{"formula": "Ba2RuTaO6", "sg": "P4/mmm", "xc": "revTPSS", "remark": "doubtful: it includes the strain energy of another functional's geometry", "energy of formation [eV per atom]": -2.48}